Computed values

Compound  System  Theory  Remark  Result
a 5-layer stack of InSe in AbbA BccB CaaC AbbA CaaC stacking  sites lettered from the bottom, anions in capitals  rev-vdW-DF2  not checked against measurements  computed energy band gap 0.52 eV
perovskite-type CaTiO3 co-doped on the Ca sublattice with 1 La and 1 Na per 8 formula units  min-energy config. found, stress = 0, SG Pm  HSE06 on r2SCAN+rVV10 geometries  not checked against measurements  computed energy band gap 3.97 eV
tetragonal (P42/nmc) phase of HfO2 doped with La on 12.5% of cation sites, with 3.12% of the O sites vacant for charge compensation  epitaxially strained to the (001) plane of the polar phase at +2% biaxial strain, in its own lowest-energy orientation, single Hf28La4O62 SQS  DFT (LDA)  not checked against measurements; the tetragonal cell is distorted, and is tetragonal only on average  computed energy band gap (counting any defect levels) 3.94 eV
P21/c monoclinic phase of HfO2 with Al dopants on 3.12% of cation sites and V co-dopants on 3.12%  stress-free, Hf30AlVO64 SQS supercell, one configuration  DFT-PBEsol  not checked against measurements  computed energy band gap (counting any defect levels) 1.63 eV
Pca2₁ ZrO2 with 6.25% Lu on cation sites, compensated by vacancies on 1.56% of O sites  epitaxially strained to the (111) plane of the polar phase at 0% biaxial strain, in its own lowest-energy orientation, single Zr30Lu2O63 SQS  DFT-r2SCAN  not checked against measurements  computed energy band gap (counting any defect levels) 3.81 eV
tetragonal Hf0.5Zr0.5O2 (P42/nmc) doped with carbon on 1.56% of the anion sites, charge-balanced by oxygen vacancies on 1.56% of the O sites  stress-free, Hf16Zr16CO62 SQS supercell, one configuration  r2SCAN+rVV10  not checked against measurements  computed energy band gap (counting any defect levels) 3.20 eV
polar orthorhombic (Pca21) Hf0.5Zr0.5O2 with Sr on 3.12% of the cation sites and Ta on 6.25% of the cation sites  stress-free, one quasi-random Zr15Hf14Ta2SrO64 cell  DFT-HSE06  not checked against measurements  computed energy band gap (counting any defect levels) 5.30 eV
wurtzite AlN with In on 12.5% of the cation sites and Y on 12.5% of the cation sites  stress-free, one quasi-random Al36In6Y6N48 cell  HSE06 on r2SCAN+rVV10 geometries  this method missed its lab check  computed energy band gap (counting any defect levels) 3.88 eV
antipolar orthorhombic Pbca ZrO2 with cation fractions of 6.25% lanthanum and 6.25% tantalum  epitaxially strained to the (001) plane of the polar phase at -2% biaxial strain, in its own lowest-energy orientation, single Zr28La2Ta2O64 SQS  r2SCAN+rVV10  not checked against measurements  computed energy band gap (counting any defect levels) 3.95 eV
vacancy-compensated La-doped HfO2 in the antipolar Pbca structure, 6.25% La on cation sites, 1.56% V_O on O sites  epitaxially strained to the (111) plane of the polar phase at 0% biaxial strain, in its own lowest-energy orientation, single Hf30La2O63 SQS  HSE06 on r2SCAN+rVV10 geometries  not checked against measurements  computed energy band gap (counting any defect levels) 5.19 eV
antiparallel bilayer of H-WTe2 in AbA CbC stacking  site order: bottom to top, uppercase = anion  rev-vdW-DF2  not checked against measurements  computed energy band gap 1.12 eV
antipolar orthorhombic (Pbca) HfO2 with Cr on 12.5% of the cation sites and compensating vacancies on 3.12% of the O sites  stress-free, one quasi-random Hf28Cr4O62 cell  DFT-PBEsol  not checked against measurements  computed energy band gap (counting any defect levels) 1.39 eV